Computed values

At the PET-MAD-S 1.6+D3(BJ) (machine-learned potential) level, K2S2O5 [No. 11] ((001) in-plane biaxial strain of -2.25%) (remark: without LO-TO splitting) shows a highest Γ-point phonon frequency of 1164 cm-1.
At the DD-r2SCANH level, Na2Li2SnO4 [No. 12] shows a calculated bandgap of 5.66 eV.